CaNiSi3(100) in I4mm, tetragonal, 8.1 Å thick film | DFT (r2SCAN) | nearest-neighbor distance averaged over all atoms: 2.411 Å | film thickness t from the outermost nuclear positions: 6.251 Å | shortest interatomic distance d_min: 2.201 Å